Relaxed structures from a DFT study of Be on Si's site at the 30° Shockley partial in Si (Fd-3m)

They can include metastable forms and reference structures, such as a clean host or a free molecule. Learned potentials proposed many of the starting structures, and made any amorphous part.

The defect in the dipole's cell (BeSi575, charge -1, net moment 1 μB), relaxed in r2SCAN:
576
Lattice="20.5541 -18.8822 0.9265 19.5229 18.8822 -0.7957 0 0 15.3992" pbc="T T T"
Si 11.991 9.035 -0.322
Si 27.57 9.819 -0.261
Si 16.5 5.891 -0.152
Si 25.388 6.666 -0.17
Si 25.364 9.016 -0.182
Si 14.23 9.822 -0.206
Si 14.249 12.192 -0.189
Si 16.552 3.534 -0.085
Si 23.233 3.527 -0.067
Si 23.176 5.88 -0.122
Si 18.726 6.67 -0.123
Si 18.705 9.027 -0.14
Si 20.93 9.807 -0.134
Si 20.936 12.165 -0.108
Si 23.157 12.948 -0.132
Si 16.492 12.966 -0.122
Si 16.543 15.329 -0.051
Si 23.19 15.305 -0.068
Si 21.024 2.74 -0.044
Si 18.791 16.109 -0.023
Si 12.38 -0.411 0.14
Si 18.918 -0.398 0.083
Si 14.552 0.39 0.068
Si 21.124 0.386 0.064
Si 12.422 -2.779 0.266
Si 25.764 -2.748 0.254
Si 28.084 -6.665 0.399
Si 10.288 -6.037 0.437
Si 10.283 -3.728 0.436
Si 30.34 -3.451 0.433
Si 30.311 -5.834 0.496
Si 8.048 -6.73 0.556
Si 5.875 -2.774 0.67
Si 32.553 -2.586 0.757
Si 5.95 -0.393 0.847
Si 3.785 0.409 0.939
Si 39.541 -0.406 1.067
Si 37.347 0.394 1.112
Si 4.062 2.764 1.161
Si 6.331 3.53 1.242
Be 32.815 -0.398 1.271
Si 6.377 5.896 1.317
Si 33.123 3.599 1.433
Si 33.134 5.936 1.484
Si 8.626 6.651 1.516
Si 28.708 6.707 1.615
Si 28.691 9.047 1.635
Si 10.875 9.851 1.574
Si 9.185 -0.625 1.717
Si 10.95 2.695 1.679
Si 30.938 2.797 1.677
Si 13.136 5.883 1.678
Si 26.511 5.889 1.742
Si 15.354 9.037 1.731
Si 13.174 3.519 1.761
Si 26.559 3.535 1.796
Si 19.844 5.881 1.811
Si 15.367 6.674 1.756
Si 22.063 6.663 1.803
Si 22.038 9.016 1.787
Si 17.587 9.816 1.78
Si 24.255 9.797 1.752
Si 24.253 12.147 1.774
Si 17.6 12.177 1.804
Si 19.832 12.956 1.825
Si 24.488 0.387 1.945
Si 17.682 2.745 1.863
Si 24.359 2.741 1.857
Si 19.901 3.526 1.869
Si 19.879 15.314 1.894
Si 22.107 16.107 1.88
Si 15.599 -0.4 2.042
Si 22.281 -0.401 1.979
Si 28.889 -0.368 1.973
Si 11.246 0.368 2.037
Si 17.804 0.392 2.004
Si 17.962 -16.118 2.095
Si 20.185 -15.32 2.077
Si 20.18 -3.535 2.113
Si 15.725 -2.754 2.128
Si 22.398 -2.754 2.118
Si 20.239 -12.963 2.151
Si 15.82 -12.161 2.205
Si 22.468 -12.179 2.166
Si 15.822 -9.812 2.231
Si 22.486 -9.819 2.196
Si 18.037 -9.027 2.192
Si 24.718 -9.04 2.242
Si 18.016 -6.674 2.179
Si 24.71 -6.678 2.222
Si 13.57 -5.908 2.243
Si 20.233 -5.89 2.169
Si 13.527 -3.554 2.192
Si 26.909 -3.526 2.219
Si 26.94 -5.889 2.298
Si 9.169 -2.885 2.328
Si 29.131 -2.704 2.287
Si 31.006 0.523 2.326
Si 29.201 -9.848 2.399
Si 11.389 -9.07 2.351
Si 11.375 -6.731 2.372
Si 31.447 -6.647 2.452
Si 6.942 -5.959 2.5
Si 6.96 -3.619 2.545
Si 33.686 -5.856 2.638
Si 33.704 -3.475 2.667
Si 7.255 0.365 2.696
Si 35.98 -2.745 2.796
Si 2.713 -0.406 2.857
Si 0.522 0.399 2.907
Si 36.204 -0.384 3.007
Si 34.014 0.432 3.056
Si 7.477 2.707 3.149
Si 34.198 2.775 3.328
Si 32.03 6.71 3.428
Si 9.748 3.435 3.535
Si 29.811 3.692 3.544
Si 9.753 5.827 3.475
Si 29.795 6.005 3.548
Si 11.991 9.037 3.527
Si 11.988 6.655 3.575
Si 14.226 9.832 3.639
Si 27.585 9.805 3.587
Si 14.319 2.737 3.727
Si 27.666 2.759 3.722
Si 16.495 5.887 3.697
Si 23.186 5.88 3.725
Si 18.722 6.668 3.726
Si 25.398 6.67 3.675
Si 18.704 9.026 3.707
Si 25.37 9.02 3.666
Si 20.93 9.808 3.714
Si 14.239 12.208 3.651
Si 20.942 12.166 3.738
Si 16.485 12.97 3.727
Si 23.166 12.95 3.715
Si 27.71 0.392 3.848
Si 21.031 2.741 3.803
Si 16.545 3.528 3.766
Si 23.241 3.525 3.779
Si 16.528 15.333 3.793
Si 23.212 15.309 3.776
Si 18.774 16.112 3.829
Si 18.96 -0.396 3.92
Si 25.534 -0.4 3.919
Si 14.44 0.387 3.948
Si 21.165 0.388 3.901
Si 21.273 -16.115 3.994
Si 16.88 -15.309 4.043
Si 23.515 -15.322 4.02
Si 19.057 -2.75 4.027
Si 12.227 -0.429 4.046
Si 16.918 -12.957 4.112
Si 23.575 -12.962 4.094
Si 19.136 -12.17 4.084
Si 19.146 -9.814 4.114
Si 21.369 -9.032 4.117
Si 21.351 -6.676 4.103
Si 16.902 -5.893 4.105
Si 23.576 -5.897 4.131
Si 16.849 -3.54 4.052
Si 23.527 -3.541 4.066
Si 12.415 -2.776 4.123
Si 25.747 -2.748 4.105
Si 25.817 -12.186 4.159
Si 12.508 -9.84 4.247
Si 25.844 -9.818 4.181
Si 14.713 -9.032 4.165
Si 14.692 -6.682 4.156
Si 28.095 -6.656 4.249
Si 28.084 -9.036 4.297
Si 10.245 -5.918 4.293
Si 30.332 -5.829 4.343
Si 10.225 -3.556 4.299
Si 30.347 -3.439 4.277
Si 8.046 -6.73 4.408
Si 5.916 -2.793 4.512
Si 32.631 -2.704 4.629
Si 6.13 -0.431 4.635
Si 3.922 0.391 4.741
Si 30.93 0.61 4.763
Si 39.466 -0.401 4.94
Si 32.998 -0.378 5.021
Si 37.263 0.402 4.992
Si 4.082 2.755 5
Si 6.345 3.52 5.075
Si 6.385 5.889 5.158
Si 33.131 3.621 5.267
Si 33.137 5.953 5.336
Si 30.933 2.864 5.396
Si 8.631 6.649 5.361
Si 10.875 9.849 5.425
Si 10.923 2.681 5.544
Si 13.127 5.872 5.53
Si 28.703 6.711 5.51
Si 28.69 9.05 5.507
Si 13.159 3.504 5.615
Si 26.551 3.541 5.643
Si 26.505 5.894 5.599
Si 15.36 6.668 5.604
Si 22.065 6.663 5.648
Si 15.351 9.034 5.575
Si 22.038 9.016 5.635
Si 17.586 9.812 5.626
Si 24.254 9.795 5.601
Si 24.249 12.144 5.628
Si 17.603 12.173 5.647
Si 28.982 -0.357 5.716
Si 17.687 2.746 5.708
Si 24.352 2.743 5.715
Si 19.904 3.528 5.716
Si 19.847 5.882 5.657
Si 19.835 12.956 5.669
Si 19.886 15.314 5.733
Si 22.117 16.108 5.719
Si 15.633 -0.401 5.846
Si 17.83 0.393 5.825
Si 24.449 0.389 5.839
Si 20.177 -15.32 5.933
Si 22.252 -0.402 5.859
Si 17.947 -16.116 5.954
Si 20.233 -12.962 6.003
Si 22.463 -12.174 6.019
Si 22.486 -9.815 6.046
Si 18.038 -9.025 6.044
Si 18.014 -6.673 6.034
Si 20.23 -5.891 6.022
Si 13.533 -3.557 6.041
Si 20.176 -3.536 5.966
Si 15.731 -2.755 5.969
Si 22.392 -2.755 5.972
Si 11.09 0.349 5.987
Si 15.825 -12.155 6.052
Si 15.823 -9.807 6.082
Si 24.72 -9.034 6.094
Si 24.715 -6.67 6.07
Si 13.575 -5.91 6.086
Si 26.949 -5.878 6.144
Si 26.92 -3.511 6.063
Si 29.156 -2.691 6.132
Si 29.202 -9.85 6.248
Si 11.389 -9.071 6.177
Si 11.378 -6.734 6.174
Si 31.444 -6.649 6.309
Si 9.143 -2.876 6.306
Si 6.936 -5.962 6.355
Si 6.942 -3.624 6.423
Si 33.689 -5.884 6.507
Si 33.721 -3.514 6.577
Si 2.767 -0.404 6.648
Si 7.092 0.393 6.648
Si 35.988 -2.758 6.664
Si 0.57 0.399 6.708
Si 36.153 -0.395 6.924
Si 9.142 -0.622 6.96
Si 33.947 0.419 7.046
Si 7.448 2.724 7.019
Si 34.158 2.781 7.174
Si 9.746 5.832 7.329
Si 32.03 6.718 7.283
Si 9.732 3.443 7.391
Si 29.855 3.546 7.397
Si 29.831 5.905 7.399
Si 11.984 6.653 7.426
Si 11.992 9.034 7.376
Si 27.57 9.819 7.438
Si 16.5 5.892 7.545
Si 25.387 6.667 7.528
Si 25.364 9.017 7.517
Si 14.232 9.817 7.49
Si 14.254 12.185 7.507
Si 14.333 2.737 7.573
Si 27.665 2.764 7.567
Si 16.552 3.535 7.613
Si 23.232 3.528 7.632
Si 23.176 5.881 7.577
Si 18.727 6.67 7.575
Si 18.705 9.028 7.556
Si 20.93 9.807 7.563
Si 20.935 12.165 7.589
Si 23.157 12.948 7.566
Si 16.498 12.957 7.576
Si 16.553 15.317 7.646
Si 23.189 15.305 7.63
Si 25.637 -0.395 7.741
Si 27.849 0.417 7.651
Si 21.023 2.741 7.655
Si 18.797 16.107 7.676
Si 21.285 -16.116 7.837
Si 12.38 -0.411 7.84
Si 18.917 -0.397 7.783
Si 14.553 0.39 7.767
Si 21.122 0.386 7.764
Si 16.859 -15.318 7.901
Si 23.526 -15.325 7.859
Si 23.58 -12.965 7.937
Si 19.13 -12.175 7.937
Si 16.84 -3.537 7.905
Si 23.534 -3.535 7.914
Si 19.049 -2.751 7.879
Si 16.907 -12.96 7.965
Si 25.822 -12.193 8.003
Si 19.145 -9.817 7.964
Si 25.845 -9.823 8.028
Si 14.707 -9.034 8.017
Si 21.369 -9.032 7.968
Si 14.682 -6.684 8.01
Si 21.355 -6.675 7.952
Si 16.892 -5.891 7.957
Si 23.581 -5.893 7.979
Si 12.422 -2.78 7.965
Si 25.76 -2.747 7.952
Si 12.493 -9.82 8.101
Si 28.084 -9.039 8.146
Si 28.089 -6.657 8.1
Si 10.288 -6.038 8.137
Si 10.284 -3.729 8.136
Si 30.328 -3.44 8.14
Si 30.324 -5.832 8.199
Si 8.048 -6.73 8.256
Si 5.875 -2.775 8.369
Si 32.6 -2.712 8.515
Si 5.949 -0.393 8.543
Si 3.784 0.409 8.633
Si 39.552 -0.407 8.761
Si 37.362 0.397 8.81
Si 4.062 2.763 8.86
Si 6.331 3.53 8.94
Si 32.828 -0.376 8.987
Si 6.376 5.895 9.017
Si 33.12 3.602 9.145
Si 33.134 5.941 9.188
Si 8.626 6.649 9.215
Si 28.704 6.715 9.32
Si 28.689 9.053 9.338
Si 10.875 9.844 9.275
Si 9.184 -0.625 9.415
Si 10.95 2.695 9.378
Si 30.911 2.867 9.367
Si 13.136 5.881 9.377
Si 26.508 5.894 9.444
Si 15.355 9.033 9.43
Si 13.174 3.518 9.46
Si 26.554 3.541 9.498
Si 19.844 5.883 9.51
Si 15.368 6.671 9.454
Si 22.063 6.663 9.502
Si 22.038 9.017 9.487
Si 17.589 9.812 9.479
Si 24.255 9.798 9.451
Si 24.252 12.147 9.474
Si 17.603 12.172 9.505
Si 19.834 12.954 9.524
Si 24.482 0.389 9.649
Si 17.682 2.746 9.562
Si 24.355 2.743 9.558
Si 19.901 3.527 9.569
Si 19.882 15.311 9.595
Si 22.11 16.106 9.58
Si 15.599 -0.399 9.742
Si 22.276 -0.4 9.682
Si 28.837 -0.376 9.658
Si 11.245 0.368 9.736
Si 17.805 0.393 9.705
Si 17.963 -16.117 9.796
Si 20.188 -15.32 9.777
Si 20.179 -3.535 9.812
Si 15.725 -2.754 9.828
Si 22.396 -2.754 9.818
Si 20.239 -12.963 9.85
Si 15.821 -12.16 9.908
Si 22.468 -12.179 9.866
Si 15.821 -9.811 9.931
Si 22.486 -9.819 9.895
Si 18.037 -9.027 9.892
Si 24.719 -9.04 9.942
Si 18.015 -6.674 9.879
Si 24.709 -6.677 9.921
Si 13.57 -5.907 9.944
Si 20.232 -5.89 9.869
Si 13.527 -3.553 9.892
Si 26.904 -3.525 9.918
Si 26.941 -5.889 9.999
Si 9.168 -2.885 10.027
Si 29.129 -2.705 10.001
Si 30.903 0.607 9.981
Si 29.201 -9.85 10.099
Si 11.389 -9.068 10.056
Si 11.375 -6.729 10.074
Si 31.45 -6.655 10.158
Si 6.942 -5.96 10.2
Si 6.959 -3.62 10.245
Si 33.699 -5.9 10.351
Si 33.74 -3.535 10.425
Si 7.252 0.365 10.394
Si 36.011 -2.772 10.507
Si 2.72 -0.407 10.553
Si 0.531 0.398 10.604
Si 36.293 -0.418 10.729
Si 34.125 0.37 10.845
Si 7.476 2.706 10.848
Si 34.201 2.752 11.021
Si 32.034 6.705 11.137
Si 9.747 3.433 11.234
Si 9.752 5.825 11.175
Si 11.992 9.032 11.228
Si 29.803 3.707 11.262
Si 29.793 6.016 11.255
Si 11.988 6.651 11.275
Si 14.23 9.817 11.343
Si 27.584 9.805 11.291
Si 14.319 2.738 11.427
Si 27.661 2.765 11.425
Si 16.495 5.887 11.398
Si 23.186 5.881 11.426
Si 18.722 6.668 11.427
Si 25.397 6.671 11.378
Si 18.705 9.026 11.408
Si 25.369 9.021 11.367
Si 20.93 9.808 11.414
Si 14.248 12.186 11.366
Si 20.942 12.166 11.44
Si 16.491 12.957 11.432
Si 23.166 12.95 11.415
Si 21.031 2.742 11.504
Si 16.545 3.528 11.466
Si 23.241 3.526 11.482
Si 16.539 15.316 11.513
Si 23.212 15.309 11.477
Si 18.782 16.106 11.533
Si 18.96 -0.395 11.621
Si 25.534 -0.399 11.621
Si 14.439 0.387 11.648
Si 21.166 0.389 11.604
Si 27.71 0.398 11.559
Si 21.275 -16.116 11.694
Si 16.882 -15.32 11.748
Si 23.516 -15.322 11.719
Si 19.057 -2.749 11.727
Si 12.226 -0.428 11.746
Si 16.916 -12.963 11.813
Si 23.575 -12.963 11.794
Si 19.135 -12.174 11.785
Si 19.144 -9.817 11.814
Si 21.368 -9.034 11.817
Si 21.35 -6.677 11.802
Si 16.902 -5.893 11.806
Si 23.575 -5.898 11.83
Si 16.849 -3.54 11.752
Si 23.526 -3.541 11.765
Si 12.414 -2.775 11.823
Si 25.745 -2.748 11.806
Si 25.817 -12.187 11.859
Si 25.844 -9.819 11.881
Si 14.713 -9.032 11.867
Si 14.692 -6.682 11.857
Si 28.093 -6.658 11.949
Si 12.511 -9.843 11.951
Si 28.084 -9.038 11.997
Si 10.244 -5.916 11.994
Si 30.331 -5.836 12.046
Si 10.224 -3.554 11.999
Si 30.348 -3.447 11.987
Si 8.045 -6.729 12.109
Si 5.916 -2.793 12.212
Si 32.634 -2.725 12.349
Si 6.13 -0.431 12.335
Si 3.922 0.39 12.443
Si 30.964 0.592 12.44
Si 39.497 -0.407 12.646
Si 37.309 0.393 12.711
Si 4.082 2.755 12.7
Si 33.027 -0.405 12.775
Si 6.345 3.519 12.774
Si 6.385 5.888 12.858
Si 33.147 3.583 12.981
Si 33.145 5.926 13.038
Si 30.942 2.847 13.092
Si 8.63 6.647 13.061
Si 10.873 9.845 13.125
Si 10.922 2.681 13.244
Si 13.127 5.872 13.231
Si 28.706 6.708 13.221
Si 28.691 9.047 13.212
Si 13.159 3.503 13.315
Si 26.506 5.893 13.301
Si 15.361 6.666 13.307
Si 22.064 6.663 13.349
Si 15.353 9.03 13.281
Si 22.037 9.016 13.336
Si 17.587 9.81 13.33
Si 24.254 9.795 13.302
Si 24.248 12.144 13.329
Si 29.004 -0.364 13.409
Si 17.687 2.747 13.409
Si 24.354 2.742 13.417
Si 19.903 3.528 13.416
Si 26.554 3.541 13.352
Si 19.846 5.883 13.358
Si 17.605 12.171 13.355
Si 19.837 12.954 13.372
Si 19.889 15.312 13.439
Si 22.118 16.107 13.421
Si 15.633 -0.4 13.546
Si 17.829 0.393 13.525
Si 24.458 0.388 13.546
Si 20.18 -15.32 13.634
Si 22.258 -0.401 13.561
Si 17.954 -16.12 13.658
Si 20.235 -12.963 13.703
Si 22.464 -12.175 13.719
Si 22.486 -9.815 13.746
Si 18.037 -9.028 13.744
Si 18.014 -6.675 13.733
Si 20.231 -5.891 13.722
Si 13.533 -3.557 13.74
Si 20.177 -3.536 13.665
Si 15.731 -2.754 13.669
Si 22.393 -2.755 13.672
Si 11.089 0.349 13.687
Si 15.826 -12.162 13.754
Si 15.822 -9.812 13.781
Si 24.719 -9.034 13.793
Si 24.715 -6.671 13.769
Si 13.575 -5.91 13.786
Si 26.948 -5.88 13.844
Si 26.919 -3.512 13.761
Si 29.154 -2.7 13.839
Si 29.201 -9.852 13.948
Si 11.389 -9.072 13.877
Si 11.378 -6.734 13.873
Si 31.443 -6.655 14.013
Si 9.142 -2.874 14.006
Si 6.935 -5.961 14.056
Si 6.942 -3.623 14.124
Si 33.687 -5.888 14.206
Si 33.704 -3.524 14.311
Si 7.091 0.394 14.349
Si 35.976 -2.759 14.363
Si 2.773 -0.405 14.355
Si 0.579 0.397 14.42
Si 36.15 -0.391 14.609
Si 9.141 -0.621 14.661
Si 7.447 2.724 14.719
Si 33.937 0.338 14.863
Si 34.17 2.719 14.887
Si 9.746 5.832 15.029
Si 32.034 6.709 14.978
Si 9.732 3.443 15.091
Si 29.877 3.513 15.113
Si 29.842 5.88 15.101
Si 11.984 6.654 15.126
Si 14.332 2.738 15.273
Si 27.676 2.756 15.268
Si 25.661 -0.397 15.444
Si 27.883 0.411 15.362
Si 21.286 -16.117 15.538
Si 16.851 -15.326 15.6
Si 23.526 -15.326 15.56
Si 23.579 -12.966 15.638
Si 19.129 -12.176 15.637
Si 16.841 -3.538 15.604
Si 23.536 -3.534 15.613
Si 19.049 -2.751 15.579
Si 16.909 -12.968 15.666
Si 25.821 -12.195 15.703
Si 19.145 -9.819 15.664
Si 25.843 -9.827 15.728
Si 14.707 -9.036 15.716
Si 21.369 -9.032 15.668
Si 14.682 -6.686 15.708
Si 21.356 -6.675 15.652
Si 16.892 -5.892 15.657
Si 23.582 -5.893 15.679
Si 12.494 -9.826 15.797
Si 28.079 -9.043 15.845
